First-principles data

compound & symmetry & method & remark & enthalpy of formation [eV atom⁻¹] \\
\hline
Cd4SSeTe2 & Amm2 & LDA & - & -0.5 \\
hexagonal AlNbTiC & P-6m2, hexagonal & rev-vdW-DF2 & doubtful: it includes the strain energy of another functional's geometry & -0.7 \\
orthorhombic TlLaOSe2 & Aem2, orthorhombic & SevenNet-0+D3(BJ) (machine-learned potential) & - & -1.7 \\
orthorhombic FeCr3W2 & Amm2, orthorhombic & r2SCAN & - & 0.3 \\
tetragonal Rh2KP2 & I4/mmm, tetragonal & PBEsol & - & -0.8 \\
hexagonal TaHfB4 & P6/mmm, hexagonal & PET-OMAD-S (machine-learned potential) & - & -0.9 \\
monoclinic RbGeH2 & C2, monoclinic & HSE06 & - & -0.1 \\
rhombohedral Al6GaAs7 & R3m, rhombohedral & PBEsol & - & -0.4 \\
monoclinic Ga5InTe3Se3 & Cm, monoclinic & LDA & doubtful: it includes the strain energy of another functional's geometry & -0.4 \\
trigonal Al2GaY3N6 & P3m1, trigonal & r2SCAN & - & -1.3 \\
orthorhombic SnZn2AuSr & Imm2, orthorhombic & HSE06 & - & -0.4 \\
hexagonal KGeSb & P6_3mc, hexagonal & PET-OMAD-S (machine-learned potential) & - & -0.3 \\
trigonal Cr2SrF6 & P-31m, trigonal & r2SCAN & - & -3.1 \\
tetragonal BaAl2S4 (barium thioaluminate) & I422, tetragonal & HSE06 & - & -1.7 \\
orthorhombic MoVTi2N2 & Imm2, orthorhombic & HSE06 & - & -1.0 \\
AlPS2Se2 & P1 & r2SCAN & - & -0.6 \\